{"compound": "2H-NbSe2", "space_group": "No. 194", "method": "r2SCAN+rVV10", "density ρ [g/cm^3]": 6.22, "E_coh [eV per atom]": 5.07, "DOS at E_F [per eV per atom]": 0.335, "expt.": "density 6.3 g/cm³"}
{"compound": "wurtzite CdS", "space_group": "No. 186", "method": "r2SCAN+rVV10", "density ρ [g/cm^3]": 4.79, "energy above the convex hull of competing phases [meV/atom]": -395, "E_coh [eV per atom]": 2.99, "expt.": "density 4.8 g/cm³ (greenockite, specific gravity of mineral), cohesive energy 2.84 eV per atom (heats of formation)"}
{"compound": "Li5Sr3Si4", "space_group": "No. 174", "method": "r2SCAN+rVV10", "density ρ [g/cm^3]": 2.39, "energy above the convex hull of competing phases [meV/atom]": 202, "E_coh [eV per atom]": 2.97, "DOS at E_F [per eV per atom]": 0.20}
{"compound": "PbGeTe2", "space_group": "No. 160", "method": "r2SCAN+rVV10", "density ρ [g/cm^3]": 7.28, "energy above the convex hull of competing phases [meV/atom]": 49, "E_coh [eV per atom]": 3.27}
{"compound": "HfTiNb3Tc", "space_group": "No. 99", "method": "PBEsol", "density ρ [g/cm^3]": 9.76, "energy above the convex hull of competing phases [meV/atom]": 50, "DOS at E_F [per eV per atom]": 1.21}
{"compound": "HoPdGa", "space_group": "No. 62", "method": "r2SCAN", "density ρ [g/cm^3]": 9.84, "energy above the convex hull of competing phases [meV/atom]": -39, "DOS at E_F [per eV per atom]": 0.53}
{"compound": "Y2GaAl5", "space_group": "No. 38", "method": "r2SCAN", "density ρ [g/cm^3]": 4.07, "energy above the convex hull of competing phases [meV/atom]": 8, "E_coh [eV per atom]": 4.12, "DOS at E_F [per eV per atom]": 0.31}
{"compound": "Li2Cu2ScTe4", "space_group": "P-3m1", "method": "optB86b-vdW", "density ρ [g/cm^3]": 5.60, "energy above the convex hull of competing phases [meV/atom]": 23, "DOS at E_F [per eV per atom]": 0.33}
{"compound": "TiSBr", "space_group": "No. 59", "method": "r2SCAN+rVV10", "density ρ [g/cm^3]": 4.07, "energy above the convex hull of competing phases [meV/atom]": 20, "DOS at E_F [per eV per atom]": 0.33}
{"compound": "CsRb2TaTe4", "space_group": "No. 62", "method": "r2SCAN+rVV10", "density ρ [g/cm^3]": 4.83, "energy above the convex hull of competing phases [meV/atom]": -4, "E_coh [eV per atom]": 3.60}
{"compound": "Ni3As", "space_group": "No. 82", "method": "PBEsol", "density ρ [g/cm^3]": 9.02, "energy above the convex hull of competing phases [meV/atom]": 33, "DOS at E_F [per eV per atom]": 0.53}
{"compound": "ReSi", "space_group": "No. 187", "method": "r2SCAN", "density ρ [g/cm^3]": 12.53, "energy above the convex hull of competing phases [meV/atom]": 142, "E_coh [eV per atom]": 6.31, "DOS at E_F [per eV per atom]": 0.25, "expt.": "ReSi (P213): density 13.077 g/cm³ (X-ray)"}
{"compound": "Mo3O8F2", "space_group": "No. 1", "method": "r2SCAN", "density ρ [g/cm^3]": 4.46, "energy above the convex hull of competing phases [meV/atom]": 26, "E_coh [eV per atom]": 5.36}
{"compound": "LiSi6C6", "space_group": "No. 156", "method": "r2SCAN", "density ρ [g/cm^3]": 2.90, "E_coh [eV per atom]": 6.04}
{"compound": "NaFeNb2O6", "space_group": "No. 137", "method": "r2SCAN", "density ρ [g/cm^3]": 5.31, "energy above the convex hull of competing phases [meV/atom]": 101, "E_coh [eV per atom]": 6.00, "DOS at E_F [per eV per atom]": 0.37}
{"compound": "PbBiFeTiO6", "space_group": "No. 146", "method": "r2SCAN+U", "density ρ [g/cm^3]": 8.07, "energy above the convex hull of competing phases [meV/atom]": 24}
{"compound": "AgPb2IO6", "space_group": "Pa-3", "method": "r2SCAN+U", "density ρ [g/cm^3]": 8.18, "energy above the convex hull of competing phases [meV/atom]": 11}
{"compound": "lithiated spinel LiTiO2", "method": "r2SCAN", "density ρ [g/cm^3]": 4.00, "energy above the convex hull of competing phases [meV/atom]": 38, "E_coh [eV per atom]": 5.82, "DOS at E_F [per eV per atom]": 0.42, "expt.": "LiTiO2 (Fm-3m): density 3.8 g/cm³ (powder, cubic, disordered Li and Ti)"}
{"compound": "Hg3O2", "space_group": "No. 155", "method": "r2SCAN+D4", "density ρ [g/cm^3]": 11.05, "energy above the convex hull of competing phases [meV/atom]": 126}
{"compound": "AgHgCdInS4", "space_group": "No. 82", "method": "r2SCAN+rVV10", "density ρ [g/cm^3]": 5.57, "energy above the convex hull of competing phases [meV/atom]": 20, "E_coh [eV per atom]": 3.04}
{"compound": "ScPd2Ge", "space_group": "Fm-3m", "method": "r2SCAN", "density ρ [g/cm^3]": 8.58, "energy above the convex hull of competing phases [meV/atom]": 92, "E_coh [eV per atom]": 4.81, "DOS at E_F [per eV per atom]": 0.43}
{"compound": "Re5Si3", "space_group": "No. 140", "method": "LDA", "density ρ [g/cm^3]": 15.92, "energy above the convex hull of competing phases [meV/atom]": 199, "DOS at E_F [per eV per atom]": 0.66, "expt.": "Re5Si3 (phase not stated): density 15.44 g/cm³ (X-ray)"}
{"compound": "SrSb2Te8Se2", "space_group": "C2221", "method": "r2SCAN", "density ρ [g/cm^3]": 5.37, "energy above the convex hull of competing phases [meV/atom]": 125, "E_coh [eV per atom]": 2.63}
{"compound": "As2Cl5", "space_group": "No. 2", "method": "rev-vdW-DF2", "density ρ [g/cm^3]": 2.54, "energy above the convex hull of competing phases [meV/atom]": 58}
{"compound": "AgAlO2", "space_group": "No. 194", "method": "r2SCAN", "density ρ [g/cm^3]": 6.29, "energy above the convex hull of competing phases [meV/atom]": -59, "E_coh [eV per atom]": 5.22}
{"compound": "LaMn3", "space_group": "No. 6", "method": "r2SCAN", "density ρ [g/cm^3]": 5.95, "energy above the convex hull of competing phases [meV/atom]": 127, "E_coh [eV per atom]": 3.30, "DOS at E_F [per eV per atom]": 0.80}
{"compound": "TlBiNiMnO6", "space_group": "No. 2", "method": "r2SCAN+U", "density ρ [g/cm^3]": 9.15, "energy above the convex hull of competing phases [meV/atom]": 21}
{"compound": "B2 IrAl", "space_group": "No. 221", "method": "r2SCAN", "density ρ [g/cm^3]": 13.58, "energy above the convex hull of competing phases [meV/atom]": -130, "E_coh [eV per atom]": 6.39, "DOS at E_F [per eV per atom]": 0.18, "expt.": "density 13.709 g/cm³ (X-ray)"}
{"compound": "Nd2(XeF2)5(AsF6)6", "space_group": "No. 12", "method": "r2SCAN+rVV10", "density ρ [g/cm^3]": 3.90, "energy above the convex hull of competing phases [meV/atom]": -17}
{"compound": "LiNiCrF6", "space_group": "No. 102", "method": "r2SCAN+U", "density ρ [g/cm^3]": 4.00, "energy above the convex hull of competing phases [meV/atom]": -15}
{"compound": "TaTcSi", "space_group": "Pnma", "method": "r2SCAN", "density ρ [g/cm^3]": 11.32, "energy above the convex hull of competing phases [meV/atom]": 117, "E_coh [eV per atom]": 6.84, "DOS at E_F [per eV per atom]": 0.55}
{"compound": "Ca2(BO3)Cl", "space_group": "No. 14", "method": "r2SCAN", "density ρ [g/cm^3]": 2.78, "energy above the convex hull of competing phases [meV/atom]": -24, "E_coh [eV per atom]": 5.97}